DFT results

Mg3Pd in P63cm was studied in r²SCAN, where its palladium 4d occupation number per atom equals 9.7 and its E_F-referenced center of mass of the occupied Pd 4d partial DOS equals -3.31 eV.

Rb2U2HfTe6 in C2/m, #12 was studied in r2SCAN+rVV10, where its tellurium 5s occupation number per atom equals 1.7, its E_F-referenced center of mass of the occupied Te 5s partial DOS equals -11.37 eV, its tellurium 5p occupation number per atom equals 4.6 and its E_F-referenced center of mass of the occupied Te 5p partial DOS equals -2.99 eV.